{"formula": "gaseous Ti(OMe)3", "case": "name: trimethoxotitanium", "xc": "ωB97X-D3(BJ)", "Ti-O distance (center to ligand) [Å]": 1.798, "O-Ti-O angle [degrees]": 120}
{"formula": "tetragonal SrTiO3", "sg": "I4/mcm", "case": "vacancy of Sr next to interstitial H, charge 0, spin 1/2, about C1 symmetry, nucleus: O with 2 Ti at 2.06 to 2.09 Å and 2 Sr at 2.69 to 2.78 Å, with the most spin", "xc": "r2SCAN on HSE06 geometries", "remark": "this charge is never the stable one; some of the distortion may be the host's own", "quadrupole coupling eQVzz/h of ¹⁷O [MHz]": -10.8, "net spin on the atom (in its Voronoi cell) [electrons]": 0.652}
{"formula": "gas-phase dissociation dmamp⁺ (rearranged) → (CH3)2NCH2C(CH3)2⁺ (rearranged) + O", "case": "parent molecule: 1-dimethylamino-2-methyl-2-propoxyl radical", "xc": "ωB97M-V//ωB97X-D3(BJ)", "remark": "not checked against measurements", "dissociation energy at 0 K [eV]": 4.73}
{"formula": "methylated a-SiO2 (SiOCH model) with 2.8 Si-CH3 and 1.4 OH per nm²", "case": "tetrakis(dimethylamido)hafnium adsorbed on a full inhibitor layer of bis(dimethylamino)dimethylsilane (bound by SiMe2(NMe2)2 + H* → SiC4H12N* + C2H7N; 0.7 per nm²), 1.45 nm² surface unit cell", "xc": "rev-vdW-DF2//r2SCAN+rVV10", "remark": "not checked against measurements; one patch of a glass that a learned potential made; the slab may have a lower form", "molecular adsorption energy (negative if bound) [eV]": -0.72}
{"formula": "the gas-phase dissociation InCl2(NH2)⁻ → InCl2 + NH2⁻", "xc": "ωB97M-V//ωB97X-D3(BJ)", "remark": "not checked against measurements", "dissociation energy at 0 K [eV]": 4.03}
{"formula": "a-InZnO (In:Zn = 5:1)", "case": "O atom (bonded to 3 In; 3.79 Å from the defect) at an O vacancy holding one H (charge -1; as H on metal; the missing O was bonded to 3 In; nearest metals In at 1.9 Å, In at 2.0 Å, In at 2.4 Å, In at 2.7 Å and Zn at 4.0 Å)", "xc": "DFT-r2SCAN", "remark": "not checked against measurements; a learned potential made the glass; the structure isn't a minimum in HSE06; it may ionize in a larger cell; metals trap two of the electrons, and in HSE06 such forms are almost never as stable as charge +1; without the cell's charged background, about 0.2 eV higher per unit of positive charge; with the core hole its sign may differ", "initial-state O 1s binding-energy shift (relative to its element's mean in the defect-free film) [eV]": -0.56, "initial-state O 1s binding-energy shift (relative to the same atom without the defect) [eV]": -0.19}
{"formula": "Sc,F-codoped t-Hf0.5Zr0.5O2 (P42/nmc) with 6.25% Sc on the cation sublattice and 3.12% F on the anion sublattice", "case": "fully relaxed, single Hf15Zr15Sc2O62F2 SQS", "xc": "DFT (LDA)", "remark": "the same calculation in r2SCAN+rVV10 missed its lab check", "energy relative to the polar Pca21 phase [meV per formula unit]": 43.6}
{"formula": "the gas-phase dissociation AlMe2(nPr) → AlMe2 + nPr", "xc": "CCSD(T)//ωB97X-D3(BJ)", "remark": "not checked against measurements", "bond dissociation energy at 0 K [eV]": 3.35}
{"formula": "polar Pca2_1 Hf0.5Zr0.5O2(001) slab between the (110) faces of two aluminum electrodes shorted together", "case": "abrupt monodomain MFM stack, ordered alloy of 8 cation layers, fcc Al strained to the ferroelectric's lattice, P with respect to cubic fluorite, layers numbered from tail to head of P", "xc": "r2SCAN+rVV10", "remark": "not checked against measurements; the electrode is strained by up to 6.9%; an electrode reconstructed", "density of states at the Fermi level in cation plane 7 [per eV per cation]": 0.023, "density of states at the Fermi level in cation plane 8 [per eV per cation]": 0.23}
{"formula": "Al-doped rutile TiO2 with 1 Al replacing Ti and 1 interstitial H per 8 formula units", "case": "most stable configuration found, (101)-oriented film coherently strained on RuO2, P1 symmetry, axes of the ideal rutile cell, monodomain, 0 K, fixed strain", "xc": "DFT-PBEsol", "remark": "the same calculation in r2SCAN+rVV10 missed its lab check; for one orientation of the dopants; r2SCAN+rVV10 missed a lab check of how strain shifts anatase's soft mode; undoped rutile TiO2 comes out much too soft", "polarization induced by 1 MV/cm (normal to the film, in the softer sense) [μC/cm²]": 14.68, "energy density stored at 1 MV/cm (normal to the film, in the softer sense) [J/cm³]": 6.72}
{"formula": "zinc-blende SiGe", "sg": "F-43m", "case": "Cr on Si's site, an ordered alloy, in its lowest form at each charge", "xc": "DFT-HSE06", "remark": "not checked against measurements", "change in formation energy at a hydrostatic volume change of -1.5% (charge 0) [meV]": 44, "change in formation energy at a hydrostatic volume change of +1.5% (charge 0) [meV]": -45, "change in formation energy at -2% biaxial strain in the (001) plane in the most favourable orientation (charge 0) [meV]": 48, "change in formation energy at +2% biaxial strain in the (001) plane in the most favourable orientation (charge 0) [meV]": -101, "change in formation energy at -1% strain under uniaxial stress along [110] in the most favourable orientation (charge 0) [meV]": 15, "change in formation energy at +1% strain under uniaxial stress along [110] in the most favourable orientation (charge 0) [meV]": -22}
{"formula": "Cu (111), bare", "case": "bis(cyclopentadienyl)ruthenium adsorbed on a full inhibitor layer of acetic acid (bound by AcOH → C2H3O2* + ½ H2; 6.7 per nm²), 1.48 nm² surface unit cell", "xc": "r2SCAN+rVV10", "remark": "not checked against measurements", "molecular adsorption energy (negative if bound) [eV]": -0.45}